## MgCd₂SSe₂ (space group Cmc2₁), (010) surface plane, 10.9 Å slab
PBEsol results
ionization energy: 6.0 eV

## KHgSe (space group C2/m), (001) surface plane, 21.7 Å slab
PBEsol results
ionization energy: 3.3 eV

## SiTe (space group C2), sheet, 2 layers
HSE06+D3 results
ionization energy: 4.5 eV

## α-cristobalite SiO₂ (space group P4₁2₁2), (101) surface plane, 8.2 Å slab
HSE06 results
ionization energy: 9.7 eV
measured: SiO2 (amorphous): ionisation energy 9.4 eV

## ordered Mg₀.₂Zn₀.₈Se (space group I4̄), (100) surface plane, 18.0 Å slab
HSE06 results
ionization energy: 6.3 eV

## RuPS (space group P2₁/c), (100) surface plane, 16.0 Å slab
rSCAN results
ionization energy: 5.4 eV

## KCl₃ (space group P1̄), (001) surface plane, 15.2 Å slab
HSEsol results
ionization energy: 7.9 eV

## HfMo₂O₈, neutral Mo vacancy defect in a sheet, 33-atom simulation cell
PBEsol results
remark: doubtful
ionization energy: 7.8 eV

## Ca2NbN3 (space group C2/c), (110) surface, 10.8 Å film
r2SCAN results
ionization energy: 2.5 eV

## Mg2GeSi2O8 (space group C2/m), (001) surface, 15.2 Å film
PBEsol results
ionization energy: 6.7 eV

## CaPtH₄ (space group Immm), (100) surface plane, 9.6 Å slab
HSE06 results
ionization energy: 5.7 eV

## CaSb2F12, neutral F vacancy (site 5 of 6) in a sheet, 30-atom cell
HSE06 results
remark: doubtful
ionization energy: 8.7 eV

## ZrS₂Br₂ (space group C2/m), two-dimensional structure, 1 monolayer
r2SCAN+D3(BJ) results
ionization energy: 6.4 eV

## InGa3Se3S, neutral Se vacancy (next to 1 Ga and 2 In) in a sheet, 32-atom cell
HSEsol results
remark: doubtful
ionization energy: 5.9 eV

## Hg₃SeTe₂ (space group I4̄m2), (100) surface plane, 9.1 Å slab
rSCAN results
ionization energy: 5.2 eV

## Ga2SeS, sheet
HSE06 results
ionization energy: 6.5 eV